First-principles data

compound  case  theory  remark  result
P solute at the Σ7(321)[1̄11] STGB of fcc Ir  Ir substitutional site, 0.8 Å off the boundary plane, 1 solute/0.83 nm²  r2SCAN meta-GGA  this method missed its lab check; the solute relaxes over 1 Å off that site  ΔE_seg (bulk Ir substitutional reference, negative = exothermic segregation) -1.49 eV
S at the CSL interface of Ir(111) with two graphene layers  interfacial area of 0.83 nm² per solute, 13:16 surface-cell matching, rotated 13.9°, strains of -0.5% and -0.5% applied to the graphene  rev-vdW-DF2  not checked against measurements; an idealized interface, with no sites tried inside the graphene  energy change on moving the solute from a substitutional site in bulk Ir to the most stable segregation site -3.35 eV
O at the Ir/TiN coincidence phase boundary with (111) planes facing each other and N-terminated TiN  solute replacing Ir, d = 1.2 Å from the interface plane, solute density 1/1.02 nm⁻², coincidence cell 16:13, twist 13.9°, ε(TiN) = 0.8%, 0.8%  r2SCAN meta-GGA  not checked against measurements; an idealized interface, with no sites tried inside the TiN; the solute relaxes over 1 Å off that site  ΔE_seg (bulk Ir substitutional reference, negative = exothermic segregation) -1.69 eV
Cl at the coincidence interface of Ir(111) with β-Si3N4(0001)  one solute atom per 1.60 nm², matched at 25:3 surface cells, rotated by 30°, Si3N4 strained by 3.2% and 3.2%  r2SCAN meta-GGA  not checked against measurements; an idealized interface, with no sites tried inside the Si3N4  energy change on moving the solute from a substitutional site in bulk Ir to the most stable segregation site -4.24 eV
Ru segregant at the O-terminated Ir(111)/SiO₂(0001) coincidence interface (SiO₂ as α-quartz)  solute replacing Ir, d = 0.7 Å from the interface plane, solute density 1/0.83 nm⁻², coincidence cell 13:4, twist 13.9°, ε(SiO₂) = -0.4%, -0.4%  r2SCAN meta-GGA  not checked against measurements; an idealized interface, with no sites tried inside the SiO2; the partner has distorted  ΔE_seg (bulk Ir substitutional reference, negative = exothermic segregation) -0.39 eV
S at the coincidence interface of Ir(111) with bcc Ta(110)  0.77 nm² of interface per solute atom, supercell with 6:5 surface cells, rotation angle 19.5°, in-plane strains in Ta of 0.8% and -1.3%  RPBE  not checked against measurements; an idealized interface, with no sites tried inside the Ta  energy change on moving the solute from a substitutional site in bulk Ir to the most stable segregation site -1.38 eV
Ir(111)/Si-terminated 3C-SiC(111) coincidence interface containing P  solute replacing Ir, d = 2.8 Å from the interface plane, solute density 1/0.77 nm⁻², coincidence cell 4:3, twist 30°, ε(SiC) = 1.9%, 1.9%  r2SCAN meta-GGA  not checked against measurements; an idealized interface, with no sites tried inside the SiC  ΔE_seg (bulk Ir substitutional reference, negative = exothermic segregation) -0.44 eV